Simulation summary

We ran ωB97X-D3(BJ) on gaseous NiCl2(NHMe2)⁺ (quartet, in loosely held pieces, cation of: dichloro(dimethylamine)nickel) (remark: a ground state's spin is unsure) and found that its shortest Ni-Cl distance is 2.072 Å and its Ni-N distance is 3.568 Å.

When gaseous NiCl2(NHMe2)⁻ (doublet, anion of: dichloro(dimethylamine)nickel) is calculated with ωB97X-D3(BJ), the shortest Ni-Cl distance (center to ligand) is 2.234 Å, the longest Ni-Cl distance (center to ligand) is 2.252 Å, the Ni-N distance is 2.101 Å, the Cl-Ni-Cl angle is 163 degrees, the smallest Cl-Ni-N angle is 95 degrees and the largest Cl-Ni-N angle is 102 degrees.

When gaseous NiCl2(OH2)⁻ (doublet, in loosely held pieces, anion of: aquadichloronickel) is calculated with ωB97X-D3(BJ), the shortest Ni-Cl distance is 2.153 Å and the Ni-O distance is 3.154 Å.